Calculated properties

Formula & Symmetry & System & Functional & Remark & Result \\
\hline
MgZnIn & P-6m2 & (11-20) facet, 9.3 Å film & HSE06 & - & vacuum work function 4.12 eV \\
Sc7Ge2Te2 & Imm2 & neutral vacant Te site (7-fold site), 33-atom cell, from the pure elements & r2SCAN & - & defect formation enthalpy ΔH_f 3.89 eV \\
YPd2Si & P63/mmc & (11-20) surface, 10.6 Å film & HSE06 & - & vacuum work function 3.98 eV \\
CoAgCu3 & R3m & neutral vacant Co site, 35-atom cell & PBEsol & - & mean radial shift ⟨Δr⟩ of the defect's first neighbours (negative if inward) 0.015 Å; largest atomic shift in the host crystal 0.112 Å \\
Hf2Pt2Se3Te5 & P1 & V substituting for Pt (site 2 of 2), 1 in 4 & rVV10 & doubtful: two programs disagree under rVV10 & substitutional energy 0.11 eV \\
TaNb3C2N2 & P-6m2 & - & LDA & - & N(E) within ~0.4 eV of E_F 0.389 states/eV per atom \\
Ti2V2W3 & R-3m & - & PET-OMat-S (machine-learned potential) & without LO-TO splitting & maximum zone-center phonon frequency (no LO-TO splitting) 256 cm⁻¹ \\
Rh2WO6 & P4_2/mnm & (001) facet, 13.5 Å film & r2SCAN & doubtful: the gap is so narrow that the bands may be crossed or inverted & calculated minimum direct band gap 0.130 eV \\
Zr4InTe8 & R-3m & neutral interstitial N atom, 26-atom cell, from the pure elements & r²SCAN+SOC & doubtful: it includes the strain energy of another functional's geometry & defect formation enthalpy ΔH_f -0.16 eV \\
CoCu5Al4 & C2/m & - & HSE06 & - & magnetic moment per atom 0.19 μB/atom \\
MnPd4Cu4 & I4/mmm & (100) facet, 7.9 Å film & HSE06 & - & magnetic moment per atom 0.54 μB/atom \\
MgMnZn6 & Amm2 & - & PBEsol+DMFT & - & maximum PM-phase persistent d-shell moment 2.658 Bohr magnetons; largest instantaneous d-shell moment m_inst 2.969 Bohr magnetons \\
MgHfNiZn & F-43m & - & SCAN+rVV10 & doubtful: it includes the strain energy of another functional's geometry & ΔE_f -0.31 eV per atom \\
Ba4GeP & P4/mmm & Cl on the P site, 1 in 4 & PET-MAD-S 1.6 (machine-learned potential) & - & substitutional energy -0.06 eV \\
CdPtRh2O6 & Cmmm & neutral vacant Rh site, 30-atom cell, from the pure elements & SevenNet-l3i5 (machine-learned potential) & - & defect formation enthalpy ΔH_f 3.63 eV \\
YNi4Ga2Al & R-3m & - & SevenNet-l3i5 (machine-learned potential) & without LO-TO splitting & maximum zone-center phonon frequency (no LO-TO splitting) 375 cm⁻¹ \\
NbPtGe & Pnma & (010) surface, 3.9 Å film & r²SCAN+SOC & - & N(E) within ~0.2 eV of E_F 0.574 states/eV per atom \\
RaI4 & P-1 & Te on the I site (site 2 of 4), 1 in 24 & sX-LDA & - & net spin magnetization integrated over the cell 1 Bohr magnetons; largest atomic spin magnetic moment 0.645 Bohr magnetons \\
Co4CuSe8 & F-43m & (001) facet, 4.9 Å film & r2SCAN & - & vacuum work function 5.10 eV \\
Pd2Ni3GeSi3 & Amm2 & (010) facet, 21.5 Å film & PBEsol & - & N(E) within ~0.2 eV of E_F 0.438 states/eV per atom \\
Sn4Cd5PbSe2Te8 & Amm2 & - & r2SCAN & - & D_calc 6.802 g cm⁻³; ⟨d_NN⟩ 2.939 Å; cell parameter a 6.228 Å; lattice constant b 6.230 Å; cell parameter along the c axis 30.48 Å; average distance d_avg from Pb to the 6 nearest atoms 3.153 Å \\
LaTi2Rh2 & I4/mmm & neutral La antisite on the Ti site, 25-atom cell, from the pure elements & PET-OMat-S (machine-learned potential) & - & defect formation enthalpy ΔH_f 1.36 eV \\
Ag3Cu2Al3 & P3m1 & (11-20) facet, 4.3 Å film & r2SCAN & - & ⟨d_NN⟩ 2.553 Å; z_max − z_min of the slab's atomic positions 2.931 Å; shortest interatomic contact 2.302 Å \\
Ag2Cu3 & P4_2/m & neutral vacant Cu site (next to 4 Ag and 8 Cu), 30-atom cell, Ag-rich & MACE-MPA-0 (machine-learned potential) & - & defect formation enthalpy ΔH_f 0.92 eV \\